{"compound": "Ga-site vacancy close to the Al2O3/In0.5Ga0.5As(001) interface (As-terminated substrate)", "system": "In0.5Ga0.5As side of interface 1 (upper As-terminated (001) face, against Al2O3), 5.4 Å deep, coordinated by 4 As", "method": "HISS", "remark": "one site in one model; a metastable level in HSE06; the defect moves or rebonds away from this site; not converged with the cell's size; the same calculation in HSE06 missed its lab check", "(0/-1) charge transition level above the VBM of In0.5Ga0.5As [eV]": 0.54}